{"compound": "YInV₂O₈", "space_group": "I4̄", "system": "point defect Vac_V[0] (site 1 of 2), 24-atom cell, from the pure elements", "method": "DFT-r2SCAN", "ΔEf [eV]": 15.5}
{"compound": "L12 NbCo₃(111) surface", "space_group": "Pm3̄m", "system": "6.2 Å film", "method": "DFT-PBEsol", "surface formation energy [J/m^2]": 3.0}
{"compound": "wurtzite MgTe", "space_group": "P6₃mc", "method": "DFT-PBE", "a [angstrom]": 4.607, "cell parameter along the c axis [angstrom]": 7.499, "calculated density [g cm⁻³]": 3.660, "⟨dNN⟩ [angstrom]": 2.817, "closest atom–atom distance [angstrom]": 2.817, "experimental value": "a = 4.54, c = 7.39 Å (wurtzite, 298 K), density 3.85 g/cm³ (wurtzite)"}
{"compound": "ZrSn₂Se₆", "space_group": "C2/m", "method": "PBE+D3(BJ)", "density of states within about 0.2 eV of the Fermi energy [states/eV per atom]": 0.136}
{"compound": "zincblende ZnSe(110) surface", "system": "13.9 Å film", "method": "DFT-PBE", "remark": "doubtful: it includes the strain energy of another functional's geometry", "surface formation energy [J/m^2]": 0.4, "experimental value": "surface energy 0.6 J/m² ((110) face, fracture energy, fracture experiments)"}
{"compound": "PbSiC2", "space_group": "P3m1", "system": "(11-20) surface, 3.4 Å film", "method": "rSCAN", "CBM depth below vacuum [eV]": 4.3}
{"compound": "cubic Laves phase ZrW₂", "system": "substitutional vanadium on the tungsten site, 1 in 16", "method": "DFT-r2SCAN", "a [angstrom]": 7.618, "average distance from the impurity site to the 6 nearest atoms [angstrom]": 2.669, "relative change in mean atomic volume [%]": -0.690}
{"compound": "ordered Ge₀.₇₅Sn₀.₂₅", "space_group": "P3m1", "method": "r²SCAN+SOC", "density of states within about 0.2 eV of the Fermi energy [states/eV per atom]": 0.044}
{"compound": "CaFe₂P₂", "system": "(101)-oriented film, about 7 Å thick, with Sb for the outermost P", "method": "DFT-PBE", "⟨dNN⟩ [angstrom]": 2.406, "thickness t measured between outermost atomic centres [angstrom]": 7.223, "distance from a substituent to the closest unsubstituted atom of the slab [angstrom]": 2.503}
{"compound": "α-PtO₂", "space_group": "P3̄m1", "system": "two-dimensional structure, 4 layers", "method": "DFT (LDA)", "electron effective mass m* [mₑ]": 0.90}
{"compound": "WP(110) surface", "space_group": "I4₁md", "system": "5.7 Å film", "method": "DFT-PBE", "electron work function [eV]": 4.5}
{"compound": "ZrPtSi₂(100) surface", "space_group": "Pmn2₁", "system": "6.1 Å film", "method": "WC", "remark": "doubtful: it includes the strain energy of another functional's geometry", "surface formation energy [J/m^2]": 1.5}